Within MACE-MPA-0+D3(BJ) (machine-learned potential), KLiBi2Al2Ta2O12 in I4mm (remark: doubtful: the cell and its end members may not have kept one structure) is found to have an excess enthalpy over a mechanical mixture of P4mm KBiAlTaO6 and P4mm LiBiAlTaO6 of -0.772 meV atom⁻¹.